DFT results

Q: What does PBEsol give for TaSbO5 (#107)?
A: The frequency of the lowest Γ-point optical mode (negative values denote imaginary frequencies) is -149.7 cm^-1.

Q: What does MACE-MPA-0 (machine-learned potential) give for CrNbN2 (#166)?
A: The frequency of the lowest Γ-point optical mode (negative values denote imaginary frequencies) is 69.88 cm^-1.

Q: What does PET-OMAD-S (machine-learned potential) give for Hf3Si3N8 (#166)?
A: The frequency of the lowest Γ-point optical mode (negative values denote imaginary frequencies) is -36.85 cm^-1.

Task: estimate the SevenNet-l3i5 (machine-learned potential) result for ordered Sn0.5Ge0.5O2 (#65) (+1% (001) biaxial strain).
Answer: frequency of the lowest Γ-point optical mode (negative values denote imaginary frequencies) 129.0 cm^-1